## WSTe, ultrathin sheet
optPBE-vdW results
valence band maximum below the vacuum level: 5.18 eV

## K2CdSiTe4, slab model of the (100) surface, thickness ≈ 13 Å, indices referred to the ordered cell, Se substituted for the outermost Te
HSE results
valence band maximum below the vacuum level: 5.77 eV

## Pb5SSe2Te2 [Immm], (010) surface, 9.3 Å film
WC results
valence band maximum below the vacuum level: 4.44 eV

## monoclinic AsSe2 [C2/m, No. 12], ultrathin sheet, 5-layer slab
vdW-DF2 results
valence band maximum below the vacuum level: 5.27 eV

## orthorhombic BaSn2O3 [Imma, No. 74], (001) surface, 15.4 Å thick film
r²SCAN results
valence band maximum below the vacuum level: 4.46 eV

## rhombohedral CrCl3, ultrathin sheet, 1-layer
rev-vdW-DF2 results
valence band maximum below the vacuum level: 6.77 eV

## orthorhombic Ba2MgAs2 [Cmc21, No. 36], (100) surface, 4.5 Å thick film
HSE results
valence band maximum below the vacuum level: 2.79 eV

## rhombohedral SrPtO3 [R-3, No. 148], (11-20) surface, 11.1 Å thick film
MS1 results
valence band maximum below the vacuum level: 4.48 eV